Simulation summary

(2×2)-O/Ru(0001), 0.25 ML in hcp hollow sites, band of the antisymmetric In-C stretch of CH3 bonded to In (one mode per cell) at the reacting site after the step InMe3 → InMe2* + Me*, 1.0 nm² per periodic cell by rev-vdW-DF2 (remark: the product may have lower forms) => average length of the bonds undergoing the stretching vibration 2.140 Å
a-SiO2 surface at a coverage of 4.1 OH/nm², band of the O-H stretch of hydrogen-bonded OH bonded to Si (the lower in wavenumber of 2 such; one mode per cell) at the reacting site after the step O-H* + O-Hf(OH)3* → (O)2Hf(OH)2* + H2O (earlier: HfCl4 binds at O-H and loses Cl as HCl, then H2O replaces the grafted group's Cl with OH, releasing HCl (three times)), 1.5 nm² per periodic cell by DFT-PBEsol (remark: one small patch, and a learned potential made the glass; the product may have lower forms) => average length of the bonds undergoing the stretching vibration 1.011 Å
one-third dissociated H2S monolayer on zinc-blende ZnS(110) (one molecule per surface Zn, fragments SH and H), band of the S-H stretch of hydrogen-bonded SH2 bonded to Zn (the lower in wavenumber of 2 such; one mode per cell) at the reacting site before the step S-H* + HfCl4 → S-HfCl3* + HCl, 1.2 nm² per periodic cell by DFT-PBEsol => average length of the bonds undergoing the stretching vibration 1.425 Å
β-Si3N4(0001) functionalized with NH2 at 6.0/nm² and NH at 6.0/nm², band of the C-C stretch of CH bonded to two C (mixed with the Si-C stretch of C bonded to two C and Si; bend of CH bonded to two C; the 3rd highest in wavenumber of 3 such; one mode per cell) at the reacting site after the step N-H* + SiPh(OMe)3 → N-SiPh(OMe)2* + MeOH, 1.5 nm² per periodic cell by rev-vdW-DF2 (remark: the product may have lower forms) => average length of the bonds undergoing the stretching vibration 1.404 Å
a-InGaZnO4 surface at a coverage of 6.9 OH/nm², band of the C-C stretch of CH3 bonded to C (one mode per cell) at the reacting site after the step O-H* + ZnEt2 → O-ZnEt* + C2H6, 1.2 nm² per periodic cell by rev-vdW-DF2 (remark: one small patch, and a learned potential made the glass; the product may have lower forms) => average length of the bonds undergoing the stretching vibration 1.533 Å
a-HfO2 surface at a coverage of 6.7 OH/nm², band of the Hf-O stretch of OH bonded to Hf and Mo (mixed with the skeletal bend at Mo bonded to Cl and four O; Hf-O stretch of O bonded to Hf and Mo; one mode per cell) at the reacting site after the step O-H* + MoO2Cl2 → O-MoO2Cl* + HCl, 1.2 nm² per periodic cell by r2SCAN+rVV10 (remark: one small patch, and a learned potential made the glass; the product may have lower forms) => average length of the bonds undergoing the stretching vibration 2.214 Å, Cartesian interatomic force constant along the bond 4.1 eV/Å²
bare monoclinic ZrO2(-111), band of the Mo-O stretch of O bonded to Mo and Zr (the higher in wavenumber of 2 such; one mode per cell) at the reacting site after the step MoO2Cl2 → MoO2Cl* + Cl*, 1.3 nm² cell by r2SCAN+rVV10 (remark: the product may have lower forms) => average length of the bonds undergoing the stretching vibration 1.723 Å, Cartesian interatomic force constant along the bond 40.7 eV/Å²
hydroxylated α-Al2O3(0001) slab bearing 15.3 bridging OH per square nanometer of surface, band of the antisymmetric Ru-C stretch of C bonded to O and Ru (mixed with the skeletal bend at Ru bonded to six C and O; rock of CH3 bonded to C; the lower in wavenumber of 2 such; one mode per cell) at the reacting site after the step Ru(dmbd)(CO)3 → Ru(dmbd)(CO)2* + CO (dmbd = 2,3-dimethylbutadiene), 1.4 nm² per periodic cell by rev-vdW-DF2 (remark: the product may have lower forms) => average length of the bonds undergoing the stretching vibration 1.885 Å
hydroxyl-terminated bixbyite Y2O3(111) with 3.1 bridging OH groups per square nanometer, band of the symmetric Si-C stretch of CH3 bonded to Si (one mode per cell) at the reacting site after the step O-H* + SiMe3(NMe2) → O-SiMe3* + HNMe2, 1.9 nm² per periodic cell by DFT-PBEsol (remark: the product may have lower forms) => average length of the bonds undergoing the stretching vibration 1.885 Å
bare Mo(110), band of the symmetric N-C stretch of CH3 bonded to N (one mode per cell) at the reacting site before the step NMe2* + H* → HNMe2 (earlier: HNMe2 dissociates at a bond to H), 1.1 nm² cell by rev-vdW-DF2 => average length of the bonds undergoing the stretching vibration 1.473 Å
clean Si(001)-2×1, band of the antisymmetric Ge-H stretch of GeH2 bonded to two Ge (mixed with the Ge-H stretch of GeH2 bonded to Ge; one mode per cell) at the reacting site after the step Ge2H6(g) → Ge2H5* + H* (at the two atoms of one dimer (bare Ge and bare Ge)), 2.4 nm² cell by DFT-PBEsol (remark: the product may have lower forms) => average length of the bonds undergoing the stretching vibration 1.538 Å
H-terminated diamond(111) (one H per surface C atom), band of the antisymmetric N-C stretch of CH3 bonded to N (mixed with the rock of CH3 bonded to N; 3 modes per cell) at the reacting site after the step C-H* + Hf(NMe2)4 → C-Hf(NMe2)3* + HNMe2, 0.9 nm² per periodic cell by DFT-PBEsol (remark: the product may have lower forms) => average length of the bonds undergoing the stretching vibration 1.445 Å